S₂Ti, atomically thin sheet, bilayer, 180° twist, S on top of S | PBE+D3(BJ) | work function Φ: 5.8 eV
GeSSb₂Te₃, atomically thin sheet, bilayer, 180° twist, Te on top of Te | rev-vdW-DF2 (remark: doubtful: the k-mesh, or the interpolation on it, may be too coarse) | work function Φ: 4.4 eV
Bi₂GeSeTe₃, atomically thin sheet, bilayer, twist angle 180°, Se above subsurface Te | rVV10 (remark: doubtful) | work function Φ: 4.2 eV
NbSSe, sheet, two layers, turned 180°, Se over S | LDA (remark: doubtful) | work function Φ: 6.1 eV
Se₂Ti, atomically thin sheet, parallel bilayer, Se-on-Ti stacking | r²SCAN | work function Φ: 5.4 eV
Al₂CuS₄, atomically thin sheet, two monolayers in the same orientation, sulfur above sulfur | PBE+D3(BJ) (remark: doubtful) | work function Φ: 6.6 eV
S₂Ta, atomically thin sheet | PBE+D3(BJ) | work function Φ: 5.9 eV
NbSeTe, sheet, two layers, turned 180°, Se over Te | LDA (remark: doubtful) | work function Φ: 5.3 eV